Task: estimate the r²SCAN result for NaCa9 (P4/mmm).
Answer: ρ_calc 1.50 g/cm³, formation energy ΔEcp relative to the most competing phases 15 meV per atom, cohesive energy per atom 1.97 eV per atom and density of states at the Fermi level 1.18 per eV per atom

Q: What does GGA-PBE give for CrRe2O6 (P4_2/mnm)?
A: The ρ_calc is 9.11 g/cm³, the formation energy ΔEcp relative to the most competing phases is 52 meV per atom, the cohesive energy per atom is 5.89 eV per atom and the density of states at the Fermi level is 0.37 per eV per atom.